Calculated properties

With WC, we obtain for the (100) surface of TiTaSi2 in Immm (7.1 Å film) (remark: doubtful) a DOS within ~0.2 eV of EF of 0.688 states/eV per atom.

With DFT-r2SCAN, we obtain for CoCuAl2 in P4/mmm a DOS within ~0.2 eV of EF of 0.291 states/eV per atom, a mean carrier speed at the Fermi energy of 7.255 10⁵ m/s, a spin polarization near the Fermi level of -11.07 % and a largest local spin magnetic moment μ_spin of 0.839 μB.